Calculated properties

crystal, space group, system, method, remark, result
MoN₈WZn₆, Pm, -, r²SCAN, -, effective mass of electrons 1.50 m_0
B₃CrO₇Sr, Cmme, -, PBE+U, -, V/N 9.4 A^3/atom
GeMg₂O₆Si, R3, "-3.6% biaxial strain parallel to (0001), zero out-of-plane strain", r²SCAN+D3(BJ), -, hole effective mass (harmonic mean over directions) 1.628 m_0
C₂Ge₂HfSi₃, Cm, -, GGA-PBE, doubtful: it includes the strain energy of another functional's geometry, heat of formation 0.05 eV/atom
CGe₂Mn₂Y, P4/mmm, "+0.75% shear, axes [100] and [001]", GGA-PBE, -, magnetic moment per atom 0.23 Bohr magnetons per atom
S₂SeZn₃, C222, under uniaxial strain of -1.2% in the [010] direction, PET-MAD-S 1.6+D3(BJ) (machine-learned potential), -, V/N 18.2 A^3/atom
MoGeO4, Cmmm, -, GGA-PBE, -, heat of formation -1.70 eV/atom
BiSb₃Te₆, -, "2D slab, biaxial strain ε_∥ = +1%", GGA-PBE, -, conduction band minimum below the vacuum level 4.54 eV